Task: estimate the r2SCAN+rVV10 result for OsIr2 (P4/mmm).
Answer: bulk modulus B 408 GPa

Q: What does r2SCAN meta-GGA give for Zr2AlN (Pmmn)?
A: The bulk modulus B is 157 GPa.